Calculated properties

Calculations on MgMnTeO6 (P312) with r2SCAN+U yield a B_0 of 135 GPa.

Calculations on TaNbS (P4/mmm) with r2SCAN yield a modulus of elasticity in shear of 51 GPa and a Young's modulus (Y) of 122 GPa.

With r2SCAN+rVV10, we obtain for Zr7Se12S2 (P-3) a mass density of 5.18 g/cm³, a decomposition energy ΔE_d (compound minus competing phases) of 53 meV/atom and an energy of cohesion of 5.36 eV per atom.

Calculations on the BeSiAsP(010) surface (Cc) with r2SCAN yield an IP of 5.6 eV.

Calculations on CuTi12N10 (P2/m) with r2SCAN yield an enthalpy of formation of -1.6 eV per atom.

Calculations on FePt3Ga4 (R3) with r2SCAN yield a volume per atom of 15 Å3/atom.

Calculations on KSr2NF2 (P-3m1) with r2SCAN yield a modulus of elasticity in shear of 31 GPa and a Young's modulus (Y) of 77 GPa.

With HSE06, we obtain for B4SbAs3 (Pmn21) a theoretical min. direct gap of 1.54 eV, a theoretical band gap in the presence of spin-orbit coupling of 1.48 eV, a mass density of 5.56 g/cm³ and a decomposition energy ΔE_d (compound minus competing phases) of 155 meV/atom.

Calculations on the (201) surface of W2NiRu (Pmmn) (no spin) with r2SCAN yield a work function Φ of 4.7 eV.

Calculations on the gamma-Nb4N3(100) surface with RPBE yield a RPBE adsorption energy of H of -0.47 eV.

With r2SCAN, we obtain for Sc4Zr5C6N2HF (R3m) an enthalpy of formation of -1.4 eV per atom.

With r2SCAN+U, we obtain for Sr6ZnFe2WO14 (C2) (remark: the magnetic order is undecided) a net spin moment of 0.3 Bohr magnetons per atom.